Calculated properties

The (100) surface of Ba2CaS3 [Immm] (4.3 Å film) was studied in DFT-r2SCAN, where its electron affinity χ equals 1.44 eV.

A neutral S antisite on the In site (next to 1 Ga and 3 Se) in a sheet of In3GaSe3S (cell size N_atoms = 32) was studied in DFT-HSE06 (remark: doubtful), where its electron affinity χ equals 5.19 eV.

Within DFT-HSE06, the (100) surface of K2PtH4 (potassium platinum hydride) [P42/mnm] (t_film = 13.9 Å) is found to have an electron affinity χ of 1.39 eV.

Within HISS, a sheet of TaOI2 is found to have an electron affinity χ of 3.65 eV.